Simulation summary

compound	space group	case	functional	remark	result
In-Ga-Zn oxide (amorphous, 5:1:6 metal atomic ratio)	-	O atom (bonded to 1 In and 2 Zn at 1.97 to 2.09 Å), quenched sample no. 3, free of defects	DFT (r2SCAN)	such values missed their lab check; a learned potential made the glass; the sign means little, as η is near 1	electric quadrupole coupling constant C_Q of the O-17 nucleus 2.53 MHz; quadrupolar asymmetry 0.95
the gas-phase reaction MoHCp(CO)3 → MoHCp(CO)2 + CO	-	-	a collision-limit estimate on ωB97M(2)//PBE0-D3(BJ) with Lindemann falloff	not checked against measurements; a ground state's spin is unsure	log10 of the upper-bound first-order rate constant (s⁻¹) at 300 °C under 100 Pa of N2 -1.8
β-Ga2O3	C2/m	N interstitial defect, best-case growth conditions for incorporation, μ_N = -1.03 eV with the elemental standard state as zero	r²SCAN with HSE06 band edges	a lower state may be missing; an unsure finite-size correction; not checked against measurements	energy of formation for net charge +3 with the electron chemical potential at the VBM 0.37 eV
TiO2:Zn,Ta (rutile, 2 Zn_Ti + 4 Ta_Ti in 12 f.u.)	-	lowest arrangement found, stress-free, space group Cmm2	r²SCAN+rVV10	not checked against measurements	mean bond distance around Ta 1.976 Å; minimum Ta bond distance d_min 1.916 Å; effective CN of Ta atoms 5.9; max. Ta displacement from ideal site 0.07 Å; mean bond distance around Ti 1.940 Å; minimum Ti bond distance d_min 1.832 Å
extra Li atom in porous OSG (SiCOH) with CH3:Si = 2:3	-	charge state +1, averaged over the lowest-energy site in each cell	DFT (r2SCAN)	this method missed its lab check; the glass is a bond-switching model	separation of the lithium atom from its closest neighbor 1.95 Å
Cu monomer on Rh(110)	-	-	RPBE	the same calculation in r2SCAN+rVV10 missed its lab check on barriers	hopping barrier along the easiest diffusion direction 0.451 eV; ΔE_hop, second easiest direction 1.010 eV; exchange-mechanism migration barrier of the adatom at the surface 0.911 eV
ionization of the monoanion [WO2F2(OH)(H2O)]⁻ to the dianion [WO2F2(OH)2]²⁻ and H⁺ in aqueous media	-	-	r²SCAN-D4/SMD//B3LYP-D4 with no outer waters and a literature proton hydration energy	the same calculation in ωB97M-V/SMD missed its lab check; the method's mean absolute error on like measurements is 4.0 log units	acid dissociation constant (pKa) at 25 °C 10.3
NF3 on Si(100)-(2×1) bearing an OH–H pair on every dimer in the same-side (non-alternating) arrangement along the row	-	coverage 0.85 per nm², reacted: split into N (on Si) and 3 × F (on Si), 3 F-N bonds opened	r²SCAN+rVV10	not checked against measurements; other products may be lower	adsorption energy of the reacted state relative to the gas-phase molecule (negative if exothermic) -10.48 eV
the gas-phase reaction [TiEt4]2 → 2 TiEt4	-	-	PBE0-D3(BJ)	not checked against measurements; the dimer is a loose pair	dissociation enthalpy (T = 298 K) 24.4 kJ/mol; reaction entropy at 298 K and 1 bar 202 J/(mol K)
solid Ga(iPr-guan)3	-	molecular crystal, space group P-1, 2 formula units per primitive cell, hypothetical packing copied from the In analogue	rev-vdW-DF2	-	ρ_calc 1.187 g/cm³
β-ZrF4(100)	-	reaction Zr* + 4 F* + 3 SiBr4(g) → Zr vacancy + ZrFBr3(g) + 3 SiFBr3(g) at a top Zr atom (originally bonded to 6 F), 1.54 nm² cell	HSE06-D3(BJ)//r²SCAN+rVV10	r2SCAN+rVV10 missed its lab check on which materials etch	energy of the overall reaction per atom removed 2.22 eV
dipolar dissociation (DD) channel e⁻ + MoO2(NH2) → [NH2]⁻ + [MoO2]⁺ + e⁻ (gas phase)	-	-	r²SCAN-D4//ωB97X-D3(BJ)	not checked against measurements	thermochemical threshold at 0 K 12.24 eV
Ge(111), with one H on each top Ge atom	-	etch step (*Ge)3GeH + CF2(g) → (*Ge)2GeH-CF2-*Ge (CF2 inserting into the Ge-Ge back bond), 1.25 nm² cell	rev-vdW-DF2//r²SCAN+rVV10	r2SCAN+rVV10 missed its lab check on barriers	activation energy from the adsorbed state 0.53 eV; transition state energy ETS referenced to the free reactants 0.39 eV; Ea (reverse) 1.22 eV; overall activation barrier ΔE‡ (largest uphill difference between any state and a subsequent one) 0.53 eV
wurtzite-structure Al0.83Sc0.17N with 12.5% anion-site occupancy by oxygen and 4.17% charge-compensating metal-site vacancies	-	single-domain, fully relaxed Al38Sc8N42O6 supercell, one special quasi-random structure	r²SCAN+rVV10	-	clamped-ion piezoelectric coefficient e33 -0.44 C/m2; internal-relaxation part of the piezoelectric stress coefficient e33 2.66 C/m2; C33 at fixed internal atomic coordinates 393 GPa
gaseous Hf(NH3)	-	name: amminehafnium	ωB97M-V//ωB97X-D3(BJ)	the singlet is spin-contaminated, so the true gap is probably about twice this	ΔE_elec(singlet − triplet) 0.28 eV
TiSi2	Fddd	P bound to the Ti vacancy	PBEsol on rescaled r²SCAN geometries	not checked against measurements; a lower, broken-up form of the interstitial isn't counted	log10 of the vacancy concentration per host atom required to trap 50% of the P at 100 °C -35.1; log10 of the vacancy concentration per host atom required to trap 50% of the P at 400 °C -19.5; log10 of the vacancy concentration per host atom required to trap 50% of the P at 800 °C -12.3
hydroxylated m-HfO2(-111) with 2.3 terminal and 2.3 bridging OH groups per nm²	-	band of the skeletal bend at C bonded to two C and N (mixed with the skeletal bend at CH bonded to two C; skeletal bend at Hf bonded to N and six O; the 3rd highest in wavenumber of 4 such; one mode per cell) at the reacting site after the step OH* + aniline → NHPh* + H2O, A_cell = 1.3 nm²	r²SCAN+rVV10	the product may have lower forms	share of the assigned vibration in the band 41 %
uncovered (110) face of molybdenum	-	Cl atom (in Cl3W; bonded to W, and to 2 Mo of the surface; Cl-W 2.44 Å, Cl-surface Mo 2.60 to 2.65 Å) of the adsorbed product of the step WCl4* → WCl3* + Cl* (earlier: WCl5 dissociates at its bond to Cl), surface concentration Γ = 0.89 nm⁻²	r²SCAN+rVV10	the product may have lower forms	height above the topmost non-hydrogen atom of the adsorbate-free surface 2.3 Å
polar orthorhombic (Pca21) Hf0.5Zr0.5O2 with Be on 3.12% of the cation sites and compensating vacancies on 1.56% of the O sites	-	(001) film at -2% biaxial strain, one quasi-random Zr16Hf15BeO63 cell	r²SCAN+rVV10	-	average Bader charge of Be 1.76 e; average Bader charge of Hf 2.72 e; average Bader charge of Zr 2.68 e; average Bader charge of O -1.36 e
a-GaZnO (Ga:Zn = 2:1)	-	Ga atom (with a share of the trapped electrons; neighbours O at 1.88, 1.89 and 1.92 Å; nearest metal Ga at 2.41 Å; 4.38 Å from the defect) at interstitial H (charge -1; as a hydroxyl; nearest metals Ga at 2.5 Å, Ga at 2.5 Å, Zn at 2.9 Å, Ga at 3.0 Å and Ga at 3.2 Å)	DFT (r2SCAN)	such values missed their lab check; a learned potential made the glass; metals trap two of the electrons, and in HSE06 such forms are almost never as stable as charge +1; includes a lasting rearrangement of the glass	⁷¹Ga quadrupolar coupling constant C_Q -20.9 MHz; quadrupolar asymmetry 0.27
wurtzite-phase Al0.67Sc0.33N (0001) layer between two grounded Ti-terminated TiN (111) contacts	-	8 cation planes thick, ordered alloy with zigzag chains of the rarer cation, rock-salt TiN strained to fit the film, single domain, with 1/3 N added for each outermost cation at its top interface, polarized toward the top interface, planes counted from the interface that the polarization points away from	r²SCAN+rVV10	not checked against measurements; the electrode is strained by up to 5.6%	out-of-plane polar cation–anion displacement in cation layer 1 0.63 Å; out-of-plane polar cation–anion displacement in cation layer 2 0.52 Å; out-of-plane polar cation–anion displacement in cation layer 3 0.53 Å; out-of-plane polar cation–anion displacement in cation layer 4 0.54 Å; out-of-plane polar cation–anion displacement in cation layer 5 0.54 Å; out-of-plane polar cation–anion displacement in cation layer 6 0.53 Å
IrH(PF3)4 adsorbed on Si-terminated IrSi(011) (axes b < a < c)	-	-	optB88-vdW//rev-vdW-DF2	the same calculation in rev-vdW-DF2 missed its lab check	adsorption energy (negative values indicate binding) -1.18 eV; ΔE_form (ref. Ir(s), HF(g), PH3(g), H2(g)) -9.32 eV
gaseous AlEt2Cl⁺	-	doublet, cation of: chlorodiethylaluminium	ωB97X-D3(BJ)	-	highest Hirshfeld spin population on one ethyl ligand 0.72; Hirshfeld spin density on Cl 0.02
gaseous SnCl3(OEt)	-	name: trichloro(ethoxo)tin	ωB97M-V//ωB97X-D3(BJ)	-	Cl 3p character of the added electron's orbital in the geometry-optimised anion 43 %; Sn 5s character of the added electron's orbital in the geometry-optimised anion 34 %; Sn 5p character of the added electron's orbital in the geometry-optimised anion 14 %; RMS radius of the excess-electron orbital in the relaxed anion 2.3 Å
MoOCl4* → MoCl4* + O* on the Si-terminated Mo3Si(110) surface	-	-	RPBE//rev-vdW-DF2	-	activation energy from the adsorbed reactant 0.45 eV; apparent activation energy relative to the gas-phase reactant -1.19 eV
ordered Hf0.5Zr0.5O2	P-1	substitutional As on the O site, at the 2i position of the ordered alloy, a site surrounded by 1 Hf, 2 Zr and 1 O atoms at 2.20 Å on average	r²SCAN with HSE06 band edges	such peaks were too low in GaN; this method missed its lab check on levels	Eem (radiative h⁺ capture, initial charge -1) 2.40 eV
4H-SiC	P63mc	Co interstitial defect, 4H polytype, charge 0, spin 1/2, about Cs symmetry, nucleus: Co with 4 C at 1.94 to 2.03 Å and 6 Si at 2.20 to 2.32 Å, part of the defect and with the most spin	PBEsol on HSE06 geometries	transition-metal guests' couplings missed their lab check; this charge is never the stable one; the orbital term is left out, and may be large	one-third of the trace of the ⁵⁹Co hyperfine tensor -78.8 MHz; ⁵⁹Co anisotropic HFCC T (A∥ = a_iso + 2T) -89.7 MHz
hydroxylated m-ZrO2(-111) surface (4.5 bridging OH/nm²)	-	reaction O-H* + HfCl4 → O-HfCl3* + HCl at a full inhibitor layer of butylphosphonic acid (bound by BuPO3H2 + OH* → PC4H10O3* + H2O; 4.5 per nm²), less one molecule per cell,, 10 Pa gas pressure, 1.33 nm² cell	transition-state theory on r²SCAN+rVV10	not checked against measurements; from a constrained structure, not a true saddle; the reference layer relaxed to a lower form; the true top may be higher; with estimated vibrations	log10 of the pre-exponential factor for the reaction from the adsorbed state in s⁻¹ at 250 °C 12.3; base-10 logarithm of the unimolecular rate constant from the adsorbed state in s⁻¹ at 250 °C 6.5
InGaZnO4 (amorphous)	-	O atom (bonded to 2 In and 1 Ga; to 2 In and 2 Ga without the defect; 3.17 Å from the defect) at an O vacancy (charge +2; the missing O was bonded to 1 In, 1 Ga and 1 Zn; nearest metals In at 2.1 Å, Zn at 2.2 Å, Ga at 2.4 Å, Zn at 2.9 Å and Zn at 3.0 Å)	LAK on r²SCAN geometries	such values missed their lab check; a learned potential made the glass	electric quadrupole coupling constant C_Q of the O-17 nucleus -2.74 MHz
gas-phase reaction Zr(NMe2)4 → Zr(NMe2)3 + NMe2	-	-	a collision-limit estimate on CCSD(T)//PBE0-D3(BJ)	not checked against measurements	upper limit of log10 k∞ (k∞ in s⁻¹) at 200 °C -21.4; upper limit of log10 k∞ (k∞ in s⁻¹) at 300 °C -14.2; upper limit of log10 k∞ (k∞ in s⁻¹) at 400 °C -9.2
sinoite (Si2N2O)	-	N-on-O antisite defect, charge 0, spin 1/2, about Cs symmetry, nucleus: Si with 1 O at 1.62 Å and 3 N at 1.72 to 1.73 Å, 3.87 Å from the atom with the most spin, mean of 2 alike	hybrid DFT (HSE06)	the isotropic part lacks core polarization	²⁹Si principal hyperfine coupling constant (smallest in magnitude) 0.68 MHz; ²⁹Si A-tensor principal component of second-largest magnitude 1.56 MHz; largest-magnitude principal value of the ²⁹Si hyperfine tensor 1.59 MHz
Zn(Me-amd) adsorbed on Ir(111)	-	Me-amd: N,N'-dimethylacetamidinate	r²SCAN+rVV10//rev-vdW-DF2	the same calculation in rev-vdW-DF2 missed its lab check; some starts fell apart, so it may be short-lived	ΔE_form (ref. Zn(s), CH4(g), NH3(g), H2(g)) 2.67 eV